Computed values

Q: What does SevenNet-0 (machine-learned potential) give for ordered CsTiTe0.5Se1.5 in P1, triclinic?
A: The average volume per atom is 39.0 Å³/atom.

Q: What does DFT (LDA) give for aluminum-site gallium (GaAl) (6-fold site) in Ca3Mg2Al7 in C2/m, monoclinic (substituted fraction x = 1/21)?
A: The average DOS within approximately ±0.4 eV of the Fermi level is 0.414 states/eV per atom.

Q: What does hybrid DFT (HSE06) give for a (100) film of Cd3Zn2S5 (about 8 Å thick ({110} on the underlying cubic axes), with Se for the outermost S)?
A: The calculated band gap Eg is 2.66 eV.

Task: estimate the vdW-DF-C09 result for a neutral vacancy on the cadmium sublattice (VCd) (5-fold site) in CdZnGeO4 in Cm, monoclinic (28-atom host supercell).
Answer: M_tot per cell 2 Bohr magnetons and highest spin moment of any atom 0.425 Bohr magnetons

Task: estimate the DFT (r2SCAN) result for germanium-site indium (InGe) in clinopyroxene CaZnGe2O6 (substituted fraction x = 1/8).
Answer: M_tot per cell 1 Bohr magnetons and highest spin moment of any atom 0.421 Bohr magnetons

Task: estimate the HLE16 result for Al2SeS2 in Cc, monoclinic.
Answer: electron band mass 0.42 m₀

Task: estimate the DFT (r2SCAN) result for O substituting for N (site 3 of 3) in Ga3SiCN3 in Pm (1 in 12).
Answer: lattice parameter a 5.197 angstrom, unit-cell parameter b 3.146 angstrom, c lattice constant 5.460 angstrom, average bond length at the dopant site (4 nearest neighbors) 2.032 angstrom and change in average atomic volume 1.181 %

Q: What does DFT (LDA) give for an atomically thin sheet of TlAsS2 in P-1, triclinic (1-layer slab)?
A: The valence band maximum below the vacuum level is 5.14 eV.

Q: What does HSE06+BSE give for CdMg4O5 in I-4?
A: The reflectivity R(λ = 589 nm) is 9.720 % and the real refractive index (589 nm) is 1.906.

Q: What does HISS+SOC give for C16 Al2Cu?
A: The average DOS within approximately ±0.4 eV of the Fermi level is 0.272 states/eV per atom.

Q: What does PET-OMAD-S+D3(BJ) (machine-learned potential) give for the (100) surface of ordered Cd0.2Zn0.8S0.6Te0.4 in Imm2, orthorhombic (film 8.1 angstroms in thickness)?
A: The specific surface energy is 0.57 J/m^2.

Q: What does DFT (r2SCAN) give for a neutral vacancy on the tin sublattice (VSn) (site 7 of 7) in ordered Sn0.4375Ge0.5625 in P3m1, trigonal (Ge-rich environment, 48 atoms per supercell) (remark: doubtful)?
A: The formation enthalpy is 2.09 eV.